Si₃GeO₈ [C2, monoclinic] | revPBE (remark: doubtful: it includes the strain energy of another functional's geometry) | E_mix (ref. SiO₂ and GeO₂, both P41212) 5.961 meV atom⁻¹